First-principles data

MACE-MPA-0 (machine-learned potential) run on Ca2CrO4 (space group #139), +3% (001) biaxial strain, out-of-plane dimension fixed finished: energy relative to the unstrained structure = 19.25 meV per atom, mean biaxial stress (tension positive) = 7.739 GPa
PET-OMat-S (machine-learned potential) run on Mn2ZnAl (space group P4/mmm), +1.5% shear strain between [110] and [001] finished: energy relative to the unstrained structure = 0.968 meV per atom, shearing stress (τ) = 1.573 GPa
rev-vdW-DF2 run on ordered MoSTe0.5Se0.5 (space group #156), uniaxially strained by -1% along [11-20] finished: energy relative to the unstrained structure = 1.198 meV per atom, tension-positive uniaxial stress = -1.808 GPa
r2SCAN run on Ba2HfRuO6 (space group #123), (001) biaxial strain, ε = -0.8% (remark: not the ground state; doubtful) finished: energy relative to the unstrained structure = 1.380 meV per atom
PET-OMat-S (machine-learned potential) run on RuCo2NiSi8 (space group #160), (0001) biaxial strain, ε = +2.25% finished: energy relative to the unstrained structure = 7.567 meV per atom, mean biaxial stress (tension positive) = 4.285 GPa
MACE-MPA-0 (machine-learned potential) run on HgZnSSe (space group P3m1), -2.4% biaxial strain in the (10-10) plane finished: energy relative to the unstrained structure = 7.764 meV per atom, mean biaxial stress (tension positive) = -2.046 GPa
PBE run on ordered In0.5GaAl0.5O3 (space group #8), (010) biaxial strain, ε = -1% finished: energy relative to the unstrained structure = 2.303 meV per atom, mean biaxial stress (tension positive) = -2.946 GPa
PET-OMat-S+D3(BJ) (machine-learned potential) run on Hf3ZrS8 (space group C2/m), +3% biaxial strain in the (100) plane, other dimensions held finished: energy relative to the unstrained structure = 19.69 meV per atom, mean biaxial stress (tension positive) = 4.621 GPa